Calculated properties

At the PBE+D3 level, a (110)-oriented surface of chalcopyrite silver gallium sulfide (No. 122) (t_film = 6.1 Å) (remark: doubtful: it includes the strain energy of another functional's geometry) shows a surface energy σ of 0.70 J/m^2.
In the lab, GaN (P63mc) shows an ionisation energy of 7.5 eV (p-type; sum of electron affinity and band gap). According to MS2, a (110)-oriented surface of zinc-blende gallium nitride (t_film = 6.4 Å) has an IP of 5.94 eV.